First-principles data

formula & space group & system & functional & remark & result \\
\hline
single-layer CuAlP$_{2}$Se$_{6}$ with the CuInP$_{2}$S$_{6}$ structure & - & in a form with the mobile ion in the middle plane, moved towards the phosphorus, on the polar form's lattice & DFT (PBEsol) & not checked against measurements & energy difference ΔE vs. the polar structure 0.64 meV per 10-atom cell \\
m-hafnium(IV) oxide & - & (Al$_{Hf}$ + Li$_{i}$) complex, charge +1, spin 1/2, about C1 symmetry, nucleus: O with 3 Hf at 2.05 to 2.12 Å, 4.93 Å from the atom with the most spin & PBEsol on HSE06 geometries & - & isotropic hyperfine interaction with the oxygen-17 nucleus -1.96 MHz; axial component of the ¹⁷O hyperfine tensor, (A∥ − A$_{iso}$)/2 -3.47 MHz; N↑ − N↓ in the atom's Voronoi cell 0.021 electrons \\
the reaction Rh(EtCp)(chd)* → Rh(cyclo[CH2CHCHCHCHCH])(EtCp)* + H* on Rh(111) precovered with 7.6 CO per nm² & - & 1.57 nm² cell, chd: 1,3-cyclohexadiene & harmonic transition-state theory on RPBE//rev-vdW-DF2 & any barrier to entering the layer is left out; may be too fast, as any rise to the separated fragments isn't counted & base-10 logarithm of the reaction probability per incident gas molecule at 300 °C, if not blocked by the layer -14.2 \\
a-In-Zn-O (cation ratio In:Zn = 1:1) & - & O atom (neighbours Zn at 1.93 Å (which has 4 O), Zn at 2.05 Å (5 O), Zn at 2.05 Å (6 O), In at 2.12 Å (6 O)), defect-free, quenched sample 6, 1 eV broadening, energy scale calibrated to ZnO's measured peak & LAK with a full core hole on r2SCAN geometries & such values missed their lab check; a learned potential made the glass & photon energy at which the O K-edge absorption cross section first reaches 0.25 Mb 531.98 eV; centre of gravity of the oxygen K-edge X-ray absorption spectrum over 528–548 eV 538.60 eV; O K-edge NEXAFS peak position (1st of 2) 534.9 eV; hν at the 2nd of 2 O K-edge absorption maxima 538.2 eV \\
an α-In2Se3-type monolayer of Ga2Se2Te (Se-Ga-Se-Ga-Te from the bottom) & - & the polar form is the one with its fourfold metal below, in a form that is polar, but stacked as AbBaC, on its own relaxed lattice & DFT-LDA & not checked against measurements; rough, as the gap is nearly or fully closed; the gap closes away from the polar form, so it's sensitive to the k-mesh & total-energy difference E − E(polar) 18.61 meV per 5-atom cell \\
reaction [Co(C$_{3}$H$_{4}$N$_{2}$)(H$_{2}$O)$_{5}$]³⁺ ⇌ [Co(C$_{3}$H$_{4}$N$_{2}$)(OH)(H$_{2}$O)$_{4}$]²⁺ + H⁺ in aqueous solution & - & ligand, in any protonation state: imidazole & DLPNO-CCSD(T)/CBS//B3LYP-D4 plus ωB97M-V/SMD solvation with no outer waters and a literature proton hydration energy & the same calculation in ωB97M-V/SMD missed its lab check; the method's mean absolute error on like measurements is 4.4 log units; a species may have a lower form & pKa value at 25 °C -5.3 \\
Fe (elemental iron) & Im$\bar{3}$m, No. 229 & cleavage along a (100) plane doped with As at Fe sites, 3.22 As per nm² or 1 per 4 primitive cells of the plane, neutral cell, cut between atomic planes 1.39 Å apart, with As in the crystal before cleaving & DFT (PBEsol) & - & QTAIM atomic charge q(As) -0.41 e; shortest arsenic-iron distance 2.446 Å; magnetic moment on the As atom 0.08 μB; sheet-normal dilatation 0.07 Å \\
Si-terminated TaSi$_{2}$(10$\bar{1}$2) with 5.9 Si per nm² preadsorbed plus adsorbed atomic H & - & 1.53 nm² cell & r2SCAN+rVV10//rev-vdW-DF2 & the same calculation in rev-vdW-DF2 missed its lab check on clean surfaces; the search may have missed a lower arrangement of the layer & formation energy E$_{f}$ with respect to gaseous H$_{2}$ -0.43 eV; coverage-induced change in adsorption energy from the clean surface (positive if weaker) 0.03 eV \\